Compound & Functional & E$_{surf}$ [J/m²] \\
\hline
full-Heusler SnMnCo$_2$(331) surface & r2SCAN & 1.96 \\